Calculated properties

PBEsol gives Fe substituting for Mo (site 1 of 2) in WMo3S8 (Imm2) (1 in 6) a calculated gap between filled and empty levels of 0.000 eV.